Calculated properties

| Compound | Space group | Case | Theory | Mean Hubbard parameter U from linear-response calculations [eV] | Average intersite interaction V with the ligands from linear-response theory [eV] | PBEsol+U+V d-orbital weight at the VBM [%] |
|---|---|---|---|---|---|---|
| FeMoO₄ | No. 2 | element: Fe | PBEsol+U+V | 8.17 | 1.27 | 27 |
| O₈Ti₃V | No. 21 | element: V | PBEsol+U+V | 6.50 | 1.20 | 19 |
| CuMnO2 | C2/m | element: Mn | PBEsol+U+V | 7.40 | 1.15 | 75 |